Calculations on matlockite-type CaFI [P4/nmm] with PET-MAD-S 1.6 (machine-learned potential) yield a GH of 19.65 GPa, a modulus of elasticity (Hill average) of 49.52 GPa, an elastic stiffness c11 of 83.53 GPa, an elastic stiffness c12 of 12.84 GPa, an elastic stiffness c13 of 19.28 GPa and an elastic stiffness c33 of 47.74 GPa.
Calculations on Sc2AgCuCl8 [#81] with SevenNet-l3i5 (machine-learned potential) yield a GH of 1.81 GPa, a modulus of elasticity (Hill average) of 4.81 GPa, an elastic stiffness c11 of 6.32 GPa, an elastic stiffness c12 of 2.22 GPa, an elastic stiffness c13 of 5.42 GPa and an elastic stiffness c33 of 10.96 GPa.
With rigid-ion Morse (force field), we obtain for Ba3Ti2SnO9 [#65] a GH of 89.31 GPa, a modulus of elasticity (Hill average) of 225.8 GPa, a Poisson's ratio (Voigt–Reuss–Hill average) of 0.264, an aggregate compressional wave velocity VP of 6.572 km s⁻¹, an isotropic aggregate VS of 3.721 km s⁻¹ and an elastic Debye temperature θD of 521.0 K.
With SevenNet-l3i5 (machine-learned potential), we obtain for CrMnB8 [#10] a GH of 134.5 GPa and a modulus of elasticity (Hill average) of 330.5 GPa.
Calculations on WO3 [#129] with DFT-PBE yield a GH of 86.74 GPa, a modulus of elasticity (Hill average) of 215.8 GPa, an energy relative to the P4/ncc phase of 0.180 meV per atom, a Poisson's ratio (Voigt–Reuss–Hill average) of 0.244 and an aggregate compressional wave velocity VP of 6.174 km s⁻¹.
With Stillinger-Weber (force field), we obtain for Cd5Zn3SSe7 [#160] a GH of 31.16 GPa, a modulus of elasticity (Hill average) of 79.59 GPa, an elastic stiffness c11 of 111.7 GPa, an elastic stiffness c12 of 40.60 GPa, an elastic stiffness c13 of 33.46 GPa and an elastic stiffness c33 of 98.85 GPa.
Calculations on In4PAs2Sb [#8] with PET-MAD-S 1.6+D3(BJ) (machine-learned potential) yield a GH of 24.35 GPa, a modulus of elasticity (Hill average) of 63.78 GPa, a Poisson's ratio (Voigt–Reuss–Hill average) of 0.309, a hardness (Vickers, empirical estimate) of 3.678 GPa, an aggregate compressional wave velocity VP of 4.008 km s⁻¹ and an isotropic aggregate VS of 2.105 km s⁻¹.
Calculations on HfCrN2 [P-6] with SevenNet-l3i5 (machine-learned potential) yield a GH of 45.77 GPa, a modulus of elasticity (Hill average) of 127.9 GPa, an elastic stiffness c11 of 249.3 GPa, an elastic stiffness c12 of 201.9 GPa, an elastic stiffness c13 of 139.2 GPa and an elastic stiffness c33 of 423.9 GPa.
Calculations on FeCo9 [Amm2] with EAM (force field) yield a GH of 60.84 GPa and a modulus of elasticity (Hill average) of 164.2 GPa.
With DFT-PBEsol, we obtain for InAlO3 [#160] (with the lattice vectors of GaAlO3) a GH of 93.41 GPa, a modulus of elasticity (Hill average) of 256.3 GPa, an elastic stiffness c11 of 447.4 GPa, an elastic stiffness c12 of 320.1 GPa and an elastic stiffness c13 of 239.4 GPa.
With PET-OMat-S (machine-learned potential), we obtain for Fe2Co3Pd3 [P4mm] a GH of 71.26 GPa, a modulus of elasticity (Hill average) of 181.5 GPa, an elastic stiffness c11 of 186.6 GPa, an elastic stiffness c12 of 99.43 GPa, an elastic stiffness c13 of 109.4 GPa and an elastic stiffness c33 of 192.8 GPa.
Calculations on GaAlO3 [#221] with SevenNet-l3i5 (machine-learned potential) yield a GH of 45.56 GPa, a modulus of elasticity (Hill average) of 126.3 GPa, an elastic stiffness c11 of 249.5 GPa, an elastic stiffness c12 of 153.6 GPa, an elastic stiffness c44 of 44.03 GPa and a Poisson's ratio (Voigt–Reuss–Hill average) of 0.387.
With DFT-PBEsol, we obtain for lonsdaleite Si a GH of 60.29 GPa, a modulus of elasticity (Hill average) of 148.9 GPa, an elastic stiffness c11 of 184.8 GPa, an elastic stiffness c12 of 54.02 GPa and an elastic stiffness c13 of 38.96 GPa. Measurements on Si (Fd-3m) find a shear modulus of 68.9 GPa. Measurements on Si (phase not stated) find a Young's modulus of 160 GPa (polycrystal, microscale structure).
With MACE-MPA-0 (machine-learned potential), we obtain for ScCuOTe [#25] (remark: doubtful: it relaxed to a cell whose proportions differ from the given one's by over 8%) a GH of 34.82 GPa, a modulus of elasticity (Hill average) of 90.85 GPa, a Poisson's ratio (Voigt–Reuss–Hill average) of 0.304, an aggregate compressional wave velocity VP of 4.703 km s⁻¹, an isotropic aggregate VS of 2.494 km s⁻¹ and an elastic Debye temperature θD of 312.7 K.
With DFT-PBEsol, we obtain for Li4YTaO6 [#5] a GH of 42.65 GPa and a modulus of elasticity (Hill average) of 112.8 GPa.
Calculations on AgFeGa4Se8 [#5] with PET-OMat-S (machine-learned potential) yield a GH of 18.48 GPa, a modulus of elasticity (Hill average) of 46.83 GPa, a Poisson's ratio (Voigt–Reuss–Hill average) of 0.267, an aggregate compressional wave velocity VP of 3.399 km s⁻¹, an isotropic aggregate VS of 1.917 km s⁻¹ and an elastic Debye temperature θD of 216.2 K.